Formula  Method  Result
Zr₅Ge₃ deposited on AlGaN₂(0001)  DFT (r2SCAN)  interfacial energy σ 1.04 J m⁻²
trigonal MgAl₂C₂(101̄1)/cubic SiGe(110) interface  r²SCAN+rVV10  work of separation 0.98 J m⁻²; minimum atom–atom distance between film and substrate 2.51 angstrom; interface dipole barrier -1.45 eV